{"compound": "alpha-alumina", "method": "revTPSS", "compression modulus [GPa]": 242, "experimental value": "bulk modulus 250 GPa (ceramic, 293 K, 99.8% Al2O3, 0.2% MgO, 96% dense)"}